{"formula": "MgNi4O8", "sg": "R-3m", "case": "N substituting for O (3-fold site), 3.12% N", "xc": "DFT (PBEsol)", "net spin moment of the cell [μB]": 6.917, "largest spin moment on one atom [μB]": 1.334}